When ZnO (P63mc, #186) (WZ, (0001)[2-1-10] shear loading, other σ_ij = 0) is calculated with r2SCAN, the shear modulus G at small strain is 39 GPa.

We ran r2SCAN on Ir (Fm-3m) (in shear on (111) along [11-2], other stresses relaxed) and found that its shear modulus G at small strain is 214 GPa.

When SiC (P63mc, #186) (4H, relaxed (pure) shear in the (0001)[2-1-10] system) is calculated with r2SCAN, the shear modulus G at small strain is 173 GPa.

We ran r2SCAN on GaAs (F-43m, #216) (sheared along [110] on (001), cell otherwise free to relax) and found that its shear modulus G at small strain is 59 GPa.